DFT results

Cd4 Te5 Zn1 in I-4, No. 82, (1 2 0) surface by the study of adsorption in HSE06+D4 (starting from r2SCAN+rVV10's structures) → O* adsorption energy ΔE<sub>ads</sub> (hybrid DFT, HSE06+D4) 1.98 eV, S* adsorption energy ΔE<sub>ads</sub> (hybrid DFT, HSE06+D4) 0.54 eV, difference in adsorption energies ΔE<sub>ads</sub>(O) − ΔE<sub>ads</sub>(S) from D4-corrected HSE06 1.44 eV
Sr3AlN3 in P21/c, (11-1) surface by the study of adsorption in HSE06+D4 (starting from r2SCAN+rVV10's structures) → O* adsorption energy ΔE<sub>ads</sub> (hybrid DFT, HSE06+D4) -0.06 eV, S* adsorption energy ΔE<sub>ads</sub> (hybrid DFT, HSE06+D4) -2.73 eV, difference in adsorption energies ΔE<sub>ads</sub>(O) − ΔE<sub>ads</sub>(S) from D4-corrected HSE06 2.67 eV
Cd7 Sb2 Te4 in P4<sub>2</sub>/nmc, No. 137, (1112) surface by the study of adsorption in HSE06+D4 (starting from r2SCAN+rVV10's structures) → O* adsorption energy ΔE<sub>ads</sub> (hybrid DFT, HSE06+D4) 1.25 eV, S* adsorption energy ΔE<sub>ads</sub> (hybrid DFT, HSE06+D4) -0.32 eV, difference in adsorption energies ΔE<sub>ads</sub>(O) − ΔE<sub>ads</sub>(S) from D4-corrected HSE06 1.57 eV
KC8 in Fddd, (001) surface by the study of adsorption in HSE06+D4 (starting from r2SCAN's structures) → O* adsorption energy ΔE<sub>ads</sub> (hybrid DFT, HSE06+D4) 0.36 eV
In7 P8 Tl1 in F-43m, No. 216, (1 1 0) surface by the study of adsorption in HSE06+D4 (starting from r2SCAN+rVV10's structures) (remark: on one of two sides that nearly tie) → O* adsorption energy ΔE<sub>ads</sub> (hybrid DFT, HSE06+D4) 0.89 eV, difference in adsorption energies ΔE<sub>ads</sub>(O) − ΔE<sub>ads</sub>(S) from D4-corrected HSE06 1.23 eV
Pd2Hg2Al in Cmmm, (010) surface by the study of adsorption in HSE06+D4 (starting from r2SCAN's structures) → O* adsorption energy ΔE<sub>ads</sub> (hybrid DFT, HSE06+D4) 2.31 eV
Co1 Ni3 Te8 in Pmma, No. 51, (0 1 1) surface by the study of adsorption in HSE06+D4 (starting from r2SCAN's structures) → O* adsorption energy ΔE<sub>ads</sub> (hybrid DFT, HSE06+D4) 1.49 eV
Mg2 N5 Zr3 in C2/m, No. 12, (1 0 -3) surface by the study of adsorption in HSE06+D4 (starting from r2SCAN's structures) → O* adsorption energy ΔE<sub>ads</sub> (hybrid DFT, HSE06+D4) -0.83 eV
C3 Hf3 K1 S2 Ta1 in R3m, No. 160, (0001) surface by the study of adsorption in HSE06+D4 (starting from r2SCAN's structures) (remark: on one of two sides that nearly tie) → O* adsorption energy ΔE<sub>ads</sub> (hybrid DFT, HSE06+D4) 1.92 eV
InAl4 in R-3m, (001) surface by the study of adsorption in HSE06+D4 (starting from r2SCAN's structures) → O* adsorption energy ΔE<sub>ads</sub> (hybrid DFT, HSE06+D4) 0.70 eV
Sc2Ta3Hg2C4 in R-3m, (0001) surface by the study of adsorption in HSE06+D4 (starting from r2SCAN's structures) → O* adsorption energy ΔE<sub>ads</sub> (hybrid DFT, HSE06+D4) 1.68 eV
Au3 Cu1 in I-43m, No. 217, (1 1 1) surface by the study of adsorption in HSE06+D4 (starting from r2SCAN's structures) → O* adsorption energy ΔE<sub>ads</sub> (hybrid DFT, HSE06+D4) 1.10 eV, HSE06-D4 adsorption energy of OH -0.36 eV, difference in adsorption energies (O minus OH) at the HSE06-D4 level 1.46 eV